According to DFT (r2SCAN), La3Ni3Zn (space group Cmcm) has an elongation ratio of the Wulff shape of 1.22, an equilibrium morphology flatness of 1.01, a Wulff area fraction of the main facet family of 23 %, a weighted surface energy of the Wulff shape of 0.919 J/m^2, an E_f of a 5 nm nanoparticle of -0.151 eV/atom and a Wadell sphericity of the Wulff polyhedron of 0.94. At the DD-r²SCANH with spin-orbit coupling level, ZnSiAsP (space group I212121) shows a calculated bandgap of 1.8 eV.